DFT results

Mg2In3 [#166] by optB88-vdW → density of states within about 0.2 eV of the Fermi level 0.366 states/eV per atom